Computed values

We ran r2SCAN on a neutral Al-on-Ti antisite in rhombohedral TiW2Mo4Al [R-3m] (calculated in a cell of 32 atoms) and found that its mean outward shift of the defect site's first shell of neighbours is 0.023 Å and its largest shift of a host atom is 0.035 Å.

When a neutral Mn-on-Fe antisite in cubic MnZnFe4O8 [F-43m] (calculated in a cell of 28 atoms) is calculated with PBEsol, the mean outward shift of the defect site's first shell of neighbours is 0.004 Å and the largest shift of a host atom is 0.033 Å.

When a neutral Zr-on-Ir antisite in Zr4IrGa [P4/mcc] (24-atom cell) is calculated with r2SCAN, the mean outward shift of the defect site's first shell of neighbours is 0.090 Å and the largest shift of a host atom is 0.110 Å.

We ran r2SCAN on a neutral P vacancy (site 1 of 3) in monoclinic Ga6AlP3As4 [Cm] (calculated in a cell of 42 atoms) and found that its mean outward shift of the defect site's first shell of neighbours is -0.160 Å and its largest shift of a host atom is 0.609 Å.

When a neutral In vacancy (site 3 of 4) in monoclinic In4Al3AsSb6 [Cm] (calculated in a cell of 42 atoms) is calculated with PBEsol, the mean outward shift of the defect site's first shell of neighbours is -0.450 Å and the largest shift of a host atom is 0.618 Å.

We ran r2SCAN on a neutral Ca vacancy in hexagonal CaCu2Ga3 [P6/mmm] (calculated in a cell of 36 atoms) and found that its mean outward shift of the defect site's first shell of neighbours is -0.071 Å and its largest shift of a host atom is 0.299 Å.

We ran r2SCAN+rVV10 on a neutral Te vacancy (site 5 of 7) in monoclinic Ge2Sb4STe7 [Cm] (calculated in a cell of 42 atoms) and found that its mean outward shift of the defect site's first shell of neighbours is -0.157 Å and its largest shift of a host atom is 1.311 Å.

When a neutral Au vacancy (7-fold site) in SrAu3Sn3 [Pmmn] (28-atom cell) is calculated with r2SCAN, the mean outward shift of the defect site's first shell of neighbours is -0.121 Å and the largest shift of a host atom is 0.161 Å.

We ran r2SCAN on a neutral O vacancy (site 5 of 8) in orthorhombic HfNbTi2O8 [Pmm2] (calculated in a cell of 24 atoms) and found that its mean outward shift of the defect site's first shell of neighbours is 0.010 Å and its largest shift of a host atom is 0.094 Å.

When a neutral Hf vacancy (site 2 of 2) in Hf3PtSe8 [P-3m1] (36-atom cell) is calculated with r2SCAN+D3(BJ), the mean outward shift of the defect site's first shell of neighbours is -0.095 Å and the largest shift of a host atom is 0.107 Å.

When a neutral Sb-on-Ga antisite (next to 3 As and 3 Sb) in In4Ga3As2Sb5 [P1] (28-atom cell) is calculated with PBEsol, the mean outward shift of the defect site's first shell of neighbours is 0.129 Å and the largest shift of a host atom is 0.231 Å.

We ran r2SCAN on a neutral In-on-Al antisite in In3Al2As5 [C2/m] (30-atom cell) and found that its mean outward shift of the defect site's first shell of neighbours is 0.142 Å and its largest shift of a host atom is 0.164 Å.

When a neutral K vacancy in monoclinic potassium pentaselenide [C2/m] (calculated in a cell of 28 atoms) is calculated with r2SCAN, the mean outward shift of the defect site's first shell of neighbours is 0.011 Å and the largest shift of a host atom is 0.387 Å.

When a neutral N vacancy (site 3 of 4) in ScIn6GaN8 [C2/m] (32-atom cell) is calculated with r2SCAN, the mean outward shift of the defect site's first shell of neighbours is 0.017 Å and the largest shift of a host atom is 0.118 Å.

When a neutral Pt-on-Te antisite (site 2 of 2) in trigonal Pt3S2Se2Te2 [P3m1] (calculated in a cell of 36 atoms) is calculated with r2SCAN+rVV10, the mean outward shift of the defect site's first shell of neighbours is -0.135 Å and the largest shift of a host atom is 0.253 Å.

We ran r2SCAN on a neutral Hf vacancy (site 3 of 5) in Hf5ZrN4O6 [Cm] (32-atom cell) and found that its mean outward shift of the defect site's first shell of neighbours is 0.163 Å and its largest shift of a host atom is 0.372 Å.